crystal & case & functional & remark & mean polar displacement of Hf along a [Å] & mean polar displacement of Hf along b [Å] & mean polar displacement of Hf along c [Å] & ionic polarization from formal charges [μC/cm²] \\
\hline
Er-substituted SrHfO3 perovskite (2 Er replacing Hf, 1 O vacancy, 8-f.u. cell) & cell relaxed to zero stress, most favorable configuration found, in space group Pm, pseudocubic coordinate system with a ≤ b ≤ c & DFT (LDA) & not checked against measurements; includes local shifts around the defects & 0.000 & 0.025 & 0.028 & 3.3 \\